Calculated properties

## intermetallic VMo$_{8}$ (I4/mmm), (001) plane strained biaxially by +1.6%
LDA results
average volume per atom: 15.1 A^3/atom